Within PBE0-D3(BJ)//ωB97X-D3(BJ), the gas-phase dissociative electron attachment e⁻ + Sn(O)Me → SnO⁻ + CH3 (remark: not checked against measurements) is found to have a thermodynamic threshold (T = 0 K) of 0.00 eV. the gas-phase reaction e + MoO₂S → MoO₂ + S⁺ + 2e was studied in PBE0-D3(BJ)//ωB97X-D3(BJ) (remark: not checked against measurements), where its thermodynamic threshold (T = 0 K) equals 14.54 eV. Within r2SCAN-D4//ωB97X-D3(BJ), the gas-phase dissociative electron attachment e⁻ + ZnEt(NHtBu) → Zn(NHtBu) + C2H5⁻ (remark: not checked against measurements) is found to have a thermodynamic threshold (T = 0 K) of 3.17 eV. Within r2SCAN-D4//ωB97X-D3(BJ), the gas-phase dissociative electron attachment e⁻ + SiH3(iPr-amd) → SiH2(iPr-amd) + H⁻ (iPr-amd: N,N'-diisopropylacetamidinato) (remark: not checked against measurements) is found to have a thermodynamic threshold (T = 0 K) of 2.88 eV. the gas-phase dissociative ionization e⁻ + InH3(NMe3) → InH3 + NMe3⁺ + 2 e⁻ was studied in ωB97M-V//ωB97X-D3(BJ) (remark: not checked against measurements), where its thermodynamic threshold (T = 0 K) equals 8.64 eV. the gas-phase dissociative ionization e⁻ + Ni(EtCp)F → Ni(EtCp) + F⁺ + 2 e⁻ was studied in B2GP-PLYP-D3(BJ)//ωB97X-D3(BJ) (remark: not checked against measurements), where its thermodynamic threshold (T = 0 K) equals 22.06 eV. the gas-phase ion-pair formation e⁻ + In(NMe2)3 → In(NMe2)2⁺ + NMe2⁻ + e⁻ was studied in PBE0-D3(BJ)//ωB97X-D3(BJ) (remark: not checked against measurements; a ground state's spin is unsure), where its thermodynamic threshold (T = 0 K) equals 8.14 eV. Within ωB97M-V//ωB97X-D3(BJ), the gas-phase dissociative ionization e⁻ + Mo(NMe2)4 → Mo(NMe2)3 + NMe2⁺ + 2 e⁻ (remark: not checked against measurements; a ground state's spin is unsure; the ion is taken intact, though it has a lower isomer) is found to have a thermodynamic threshold (T = 0 K) of 11.79 eV. the gas-phase dissociative electron attachment e⁻ + TeH(vinyl) → Te(vinyl) + H⁻ was studied in CCSD(T)//ωB97X-D3(BJ) (remark: not checked against measurements), where its thermodynamic threshold (T = 0 K) equals 1.94 eV. Within r2SCAN-D4//ωB97X-D3(BJ), the gas-phase ion-pair formation e⁻ + Mg(thd)2 → Mg(thd)⁺ + thd⁻ + e⁻ (thd: 2,2,6,6-tetramethyl-3,5-heptanedionato) (remark: not checked against measurements) is found to have a thermodynamic threshold (T = 0 K) of 8.52 eV. Within ωB97M-V//ωB97X-D3(BJ), the electron-induced heterolytic cleavage TiCl₂Br → TiClBr⁺ + Cl⁻ in the gas phase (remark: not checked against measurements) is found to have a thermodynamic threshold (T = 0 K) of 8.89 eV. Within PBE0-D3(BJ)//ωB97X-D3(BJ), the gas-phase dissociative electron attachment e⁻ + WO(NMe2)2 → WO(NMe2) + NMe2⁻ (remark: not checked against measurements) is found to have a thermodynamic threshold (T = 0 K) of 3.59 eV. dissociative electron ionization of gaseous Rh(allyl) to Rh⁺, an allyl radical and 2 electrons was studied in r2SCAN-D4//ωB97X-D3(BJ) (remark: not checked against measurements; an atom's spin-orbit lowering may be too small), where its thermodynamic threshold (T = 0 K) equals 10.70 eV. the gas-phase dissociative ionization e⁻ + Pd(allyl)2 → Pd(allyl)⁺ + allyl + 2 e⁻ was studied in r2SCAN-D4//ωB97X-D3(BJ) (remark: not checked against measurements), where its thermodynamic threshold (T = 0 K) equals 9.35 eV. Within B2GP-PLYP-D3(BJ)//ωB97X-D3(BJ), the electron-induced heterolytic cleavage MoO₂Cl₂(OH₂) → MoOCl₂(OH₂)⁺ + O⁻ in the gas phase (remark: not checked against measurements) is found to have a thermodynamic threshold (T = 0 K) of 12.45 eV. the gas-phase dissociative ionization e⁻ + Ti(OMe) → Ti + OCH3⁺ (rearranged) + 2 e⁻ was studied in PBE0-D3(BJ)//ωB97X-D3(BJ) (remark: not checked against measurements; a ground state's spin is unsure), where its thermodynamic threshold (T = 0 K) equals 11.49 eV.